DFT results

formula  space group  case  theory  remark  substitutional energy [eV]
rhombohedral antimony(III) telluride  R3̄m, rhombohedral  substitutional Mg impurity at the Sb site, site fraction 1/14  PBEsol+D3(BJ)  doubtful: it includes the strain energy of another functional's geometry  -1.47
HfSn₃S₈  R3̄m, rhombohedral  substitutional Sb impurity at the Sn site, site fraction 1/6  r²SCAN  -  0.93
WTaTe₄  P6̄m2, hexagonal  substitutional Fe impurity at the Ta site, site fraction 1/4  rev-vdW-DF2  doubtful  0.58
WMoS₃Se  P3m1, trigonal  substitutional Cr impurity at the Mo site, site fraction 1/4  PBE+D3(BJ)  doubtful  0.71